Computed values

We ran MACE-MPA-0 (machine-learned potential) on K₅Sr₂As₃ (potassium strontium arsenide) (I4/mmm) and found that its elastic constant C44 is 9.98 GPa, its Poisson's ratio (Hill average) is 0.255, its longitudinal speed of sound in a polycrystal is 3.419 km/s, its transverse speed of sound in a polycrystal is 1.960 km/s and its elastic Debye temperature is 196.6 K.

When Sc5CoSb3 (P63/mcm) is calculated with MACE-MPA-0 (machine-learned potential), the elastic constant C44 is 30.27 GPa, the Poisson's ratio (Hill average) is 0.282, the longitudinal speed of sound in a polycrystal is 4.511 km/s, the transverse speed of sound in a polycrystal is 2.485 km/s and the elastic Debye temperature is 297.5 K.

We ran MACE-MPA-0 (machine-learned potential) on CsV₂P₂ (cesium vanadium phosphide) (I4/mmm) and found that its elastic constant C44 is 39.56 GPa, its Poisson's ratio (Hill average) is 0.261, its longitudinal speed of sound in a polycrystal is 4.292 km/s, its transverse speed of sound in a polycrystal is 2.441 km/s and its elastic Debye temperature is 286.5 K.

When fluorite-type PtIn₂ is calculated with DFT-PBEsol, the elastic constant C44 is 32.83 GPa.

When MgHg₂SeTe₂ (P3m1) is calculated with revPBE+D3, the elastic constant C44 is 8.72 GPa, the Poisson's ratio (Hill average) is 0.406, the longitudinal speed of sound in a polycrystal is 2.970 km/s, the transverse speed of sound in a polycrystal is 1.183 km/s and the elastic Debye temperature is 125.3 K.

We ran MACE-MPA-0 (machine-learned potential) on SrPbHf₂O₆ (strontium lead hafnium oxide) (P4/mmm) and found that its elastic constant C44 is 74.90 GPa, its Poisson's ratio (Hill average) is 0.272, its longitudinal speed of sound in a polycrystal is 5.760 km/s, its transverse speed of sound in a polycrystal is 3.221 km/s and its elastic Debye temperature is 440.1 K.

When HfCoNiSi₂ (hafnium cobalt nickel silicide) (I-4m2) is calculated with SevenNet-0 (machine-learned potential), the elastic constant C44 is 46.14 GPa.

We ran MACE-MPA-0 (machine-learned potential) on Sr₃Ta₂SnO₉ (strontium tantalum tin oxide) (P4/mmm) and found that its elastic constant C44 is 55.49 GPa, its Poisson's ratio (Hill average) is 0.279, its longitudinal speed of sound in a polycrystal is 5.739 km/s, its transverse speed of sound in a polycrystal is 3.180 km/s and its elastic Debye temperature is 441.2 K.

When Ga₅AlAs₆ (gallium aluminum arsenide) (R3) is calculated with GFN1-xTB (tight binding), the elastic constant C44 is 23.07 GPa.

We ran PET-MAD-S 1.6 (machine-learned potential) on BaSrCl4 (P4/mmm) and found that its elastic constant C44 is 9.40 GPa, its Poisson's ratio (Hill average) is 0.331, its longitudinal speed of sound in a polycrystal is 4.018 km/s, its transverse speed of sound in a polycrystal is 2.020 km/s and its elastic Debye temperature is 215.5 K.

We ran PET-MAD-S 1.6 (machine-learned potential) on Li₂CuN (lithium copper nitride) (P3m1) and found that its elastic constant C44 is 26.06 GPa.

When Cs₆FeZnCl₁₀ (cesium iron zinc chloride) (I-42m) is calculated with PET-OMat-S (machine-learned potential), the elastic constant C44 is 7.68 GPa, the Poisson's ratio (Hill average) is 0.281, the longitudinal speed of sound in a polycrystal is 2.395 km/s, the transverse speed of sound in a polycrystal is 1.321 km/s and the elastic Debye temperature is 131.8 K.

When Ta₂HfC₃ (tantalum hafnium carbide) (I4/mmm) is calculated with PET-OMat-S (machine-learned potential), the elastic constant C44 is 158.6 GPa, the Poisson's ratio (Hill average) is 0.227, the longitudinal speed of sound in a polycrystal is 6.235 km/s, the transverse speed of sound in a polycrystal is 3.706 km/s and the elastic Debye temperature is 539.5 K.

When Sr₂NbSnO₆ (strontium niobium tin oxide) (P4/mmm) is calculated with MACE-MPA-0 (machine-learned potential), the elastic constant C44 is 54.68 GPa.

We ran PET-OMat-S (machine-learned potential) on TaNbN2 (P-6m2) and found that its elastic constant C44 is 190.9 GPa, its Poisson's ratio (Hill average) is 0.231, its longitudinal speed of sound in a polycrystal is 7.371 km/s, its transverse speed of sound in a polycrystal is 4.360 km/s and its elastic Debye temperature is 646.0 K.

When VFeO₃ (vanadium iron oxide) (R3) is calculated with PET-OMat-S (machine-learned potential), the elastic constant C44 is 68.77 GPa, the Poisson's ratio (Hill average) is 0.335, the longitudinal speed of sound in a polycrystal is 7.493 km/s, the transverse speed of sound in a polycrystal is 3.737 km/s and the elastic Debye temperature is 567.6 K.